| Formula | Symmetry | Case | Method | Near-Fermi-level density of states (DOS, window half-width ≈ 0.2 eV) [states/eV per atom] | Strain-induced change in total energy [meV/atom] | Average in-plane normal stress (+ tensile, − compressive) [GPa] |
|---|---|---|---|---|---|---|
| UReB3 | P63/mmc | +1.2% biaxial strain in the (0001) plane | r²SCAN+SOC | 0.859 | 6.707 | 7.357 |